Computed values

compound  symmetry  system  theory  remark  result
Rh2S3  Pbcn  (001)-oriented surface, top layer half a plane of S, then S and Rh  r2SCAN  -  perpendicular relaxation of the outermost sulfur atoms away from the slab's central plane -0.07 Å
sphalerite (SZn)  -  H_i, in the growth regime where the defect forms most readily  r2SCAN with HSE06 band edges  -  formation energy ΔE_f with the Fermi level at the center of the bandgap 2.11 eV
monoclinic HfO2  -  diffusion of the Ti_Hf-V_Hf complex, net charge -4  r2SCAN  this method missed its lab check  migration barrier along [0 0 1] 2.37 eV
Ag2BaMgO8V2  P-3  La_Ba  HSE06  -  (+/0) defect level above the top of the valence band 3.13 eV; (+/0) defect level below the bottom of the conduction band 1.30 eV
Al16Pd7Sc6  Fm-3m  (110)-oriented surface, top layer half a plane of Al, then Sc2Pd3Al8  r2SCAN  -  work function φ 4.29 eV
In5Ti2  P4/mbm  (100)-oriented surface, top layer half a plane of In, then In and Ti  r2SCAN  -  work function φ 4.14 eV
Na3DyCl6  P21/c  Mg on Na's site, site 2a at 0 0 0  r2SCAN+rVV10 with HSE06 band edges  further charges may be stable  no. of unpaired e⁻ (charge +1) 0.00; no. of unpaired e⁻ (charge 0) 1
rock-salt NZr  Fm-3m  dilute limit of W doping  r2SCAN  it replaces Zr; with a chemical potential of -2.72 eV for the replaced atom  dissolution energy from the elemental solute 1.34 eV
CaGa4  I4/mmm  (101) surface, ending in Ca over Ga and, on the other side, ending in Ga over Ga and Ga  r2SCAN  -  avg. surface energy γ_s 0.80 J m⁻²; average isotropic surface stress (positive = tensile) 1.3 N/m
MgHgCd2S4  I-42m  -  r2SCAN+rVV10  -  computed smallest direct band-gap energy E_g,dir 1.60 eV; computed E_g (with SOC) 1.59 eV
Nb2PtSe6  C2/m  -  r2SCAN+rVV10  -  density of states at the Fermi level with spin-orbit coupling 0.17 per eV per atom
GaTe3Y  Ama2  -  r2SCAN+rVV10  -  χ (monolayer) 4.70 eV; layer thickness d (between outermost atomic centres) 8.64 Å; repeat distance per layer in the bulk 11.82 Å; shortest interlayer contact distance d_min 3.89 Å